[SevenNet-0 (machine-learned potential)] Y3Zn2Ga (space group P4/mmm), neutral O interstitial, 24-atom cell, from the pure elements: E_form = -4.09 eV
[DFT (PBEsol)] cubic intermetallic Sc₂PdAg (space group Fm3̄m, #225), neutral Sc_Pd, 32-atom cell, chemical potentials of the pure elements: E_form = 2.41 eV
[r2SCAN meta-GGA] cubic intermetallic NbNi₅ (space group F4̄3m, #216), neutral Va_Ni (6-fold site), in the niobium-rich limit, using a cell of 24 atoms: E_form = 1.30 eV
[DFT-LDA] trigonal ordered InSe₀.₈₇₅S₀.₁₂₅ (space group P3m1, #156), neutral Va_Se (site 2 of 7), 48-atom cell, chemical potentials of the pure elements (remark: doubtful: it includes the strain energy of another functional's geometry): E_form = 2.46 eV
[r2SCAN meta-GGA] orthorhombic Si (space group P222₁, #17), neutral Hᵢ, 72-atom cell, chemical potentials of the pure elements: E_form = 1.45 eV
[DFT (PBEsol)] tetragonal lithium copper indium selenide (LiCuIn₂Se₄) (space group I4̄2m, #121), neutral Va_In, 32-atom cell, chemical potentials of the pure elements (remark: doubtful): E_form = 3.51 eV
[r2SCAN+D3(BJ)] orthorhombic intermetallic CsKZnSn (space group Amm2, #38), neutral Va_Cs, 32-atom cell, chemical potentials of the pure elements: E_form = 1.39 eV
[r2SCAN+SOC] tetragonal calcium rhodium germanide (CaRh₂Ge₂) (space group I4/mmm, #139), neutral Va_Ge, 25-atom cell, chemical potentials of the pure elements (remark: doubtful: it includes the strain energy of another functional's geometry): E_form = 3.07 eV
[r2SCAN+rVV10] ordered Zr₀.₂₅Ti₀.₇₅Te₂, neutral Va_Ti in a sheet, 36-atom cell, chemical potentials of the pure elements (remark: doubtful): E_form = 4.28 eV
[r2SCAN meta-GGA] rhombohedral intermetallic Ta₂NbFe₉ (space group R3̄m, #166), neutral Va_Fe (site 2 of 3), 36-atom cell, chemical potentials of the pure elements: E_form = 2.04 eV
[OFR2] IrAl5 (space group I4/mcm), neutral Ir interstitial, 48-atom cell, Al-rich (remark: doubtful: it includes the strain energy of another functional's geometry): E_form = 1.46 eV
[r2SCAN meta-GGA] tetragonal Rb₂TeO₂F₄ (space group I4/m, #87), neutral Va_Rb, 36-atom cell, chemical potentials of the pure elements: E_form = 6.18 eV
[MACE-MPA-0 (machine-learned potential)] Zr3Ti4As4 (space group Immm), neutral Zr vacancy (11-fold site), 33-atom cell, from the pure elements: E_form = 2.15 eV
[r2SCAN meta-GGA] GaAl3As4 (space group I-42m), neutral Al vacancy (site 2 of 2), 32-atom cell, from the pure elements: E_form = 4.36 eV
[r2SCAN-L] cubic sodium barium nitride (Na₁₆Ba₆N) (space group Im3̄m, #229), neutral Ba_Na (8-fold site), 46-atom cell, chemical potentials of the pure elements (remark: doubtful: it includes the strain energy of another functional's geometry): E_form = 0.22 eV
[DFT (PBEsol)] monoclinic yttrium scandium indium nitride (YSc₄InN₆) (space group Pm, #6), neutral Va_Sc (site 4 of 4), 24-atom cell, chemical potentials of the pure elements (remark: doubtful): E_form = 9.84 eV
[MACE-MPA-0 (machine-learned potential)] cubic intermetallic Ti₆Ir₇Al₁₆ (space group Fm3̄m, #225), neutral Va_Ir (site 2 of 2), 29-atom cell, chemical potentials of the pure elements: E_form = 3.42 eV
[PET-OMat-S (machine-learned potential)] monoclinic tin selenide (Sn₅Se₄) (space group P2₁/c, #14), neutral Seᵢ, in the tin-rich limit, using a cell of 36 atoms: E_form = 1.21 eV
[AM05] tetragonal In₈N₃As₅ (space group I4̄m2, #119), neutral Va_N (site 1 of 2), 32-atom cell, chemical potentials of the pure elements (remark: doubtful: it includes the strain energy of another functional's geometry): E_form = 0.64 eV
[BEEF-vdW] cubic chromium aluminum phosphide (Cr₆AlP) (space group Pm3̄, #200), neutral Va_Al, 32-atom cell, chemical potentials of the pure elements: E_form = 2.78 eV
[MACE-MPA-0 (machine-learned potential)] orthorhombic SnGe₂Si₄ (space group Imm2, #44), neutral Va_Sn (next to 4 Si), 28-atom cell, chemical potentials of the pure elements (remark: doubtful: a label or description may not fit the structure that was computed): E_form = 1.35 eV
[AM05] monoclinic intermetallic Mg₉LaSc₂ (space group C2/m, #12), neutral Va_Mg (10-fold site), 36-atom cell, chemical potentials of the pure elements (remark: doubtful: it includes the strain energy of another functional's geometry): E_form = 1.15 eV
[r2SCAN+SOC] ScPtPd2 (space group P4/mmm), neutral Pt vacancy, 32-atom cell, from the pure elements (remark: doubtful: it includes the strain energy of another functional's geometry): E_form = 2.17 eV
[r2SCAN meta-GGA] cubic intermetallic TiMnFe₄ (space group F4̄3m, #216), neutral Va_Ti, 24-atom cell, chemical potentials of the pure elements (remark: doubtful): E_form = 5.18 eV
[PET-OMAD-S+D3(BJ) (machine-learned potential)] orthorhombic ordered GaP₀.₇₅As₀.₁₂₅Sb₀.₁₂₅ (space group Amm2, #38), neutral Va_Ga (next to 1 As, 2 P and 1 Sb), 32-atom cell, chemical potentials of the pure elements: E_form = 2.39 eV
[PET-OMat-S+D3(BJ) (machine-learned potential)] orthorhombic calcium tin sulfide (CaSn₂S₅) (space group Pmmn, #59), neutral Va_S (4-fold site), 32-atom cell, chemical potentials of the pure elements: E_form = 1.74 eV
[r2SCAN meta-GGA] cubic rhodium cobalt nitride (RhCo₃N) (space group Pm3̄m, #221), neutral Co_Rh, 40-atom cell, chemical potentials of the pure elements: E_form = 0.19 eV
[PET-OMAD-S (machine-learned potential)] La2Ru2GeSi (space group P4mm), neutral Ru interstitial, 24-atom cell, from the pure elements: E_form = 1.31 eV
[HSE06 hybrid DFT] orthorhombic yttrium manganese germanide (YMnGe) (space group Pnma, #62), neutral Va_Mn, 24-atom cell, chemical potentials of the pure elements (remark: doubtful: it includes the strain energy of another functional's geometry): E_form = 0.86 eV
[r2SCAN+rVV10+SOC] rhombohedral TaBSe (space group R3̄m, #166), neutral Taᵢ, 24-atom cell, chemical potentials of the pure elements: E_form = 3.56 eV
[DFT-LDA] GeSi2 (space group I41/amd), neutral Si-on-Ge antisite, 30-atom cell, Ge-rich (remark: doubtful: it includes the strain energy of another functional's geometry): E_form = -0.04 eV
[r2SCAN+SOC] Ti2SiMoC4 (space group P3m1), neutral Ti vacancy (site 2 of 4), 48-atom cell, from the pure elements (remark: doubtful: it includes the strain energy of another functional's geometry): E_form = 6.44 eV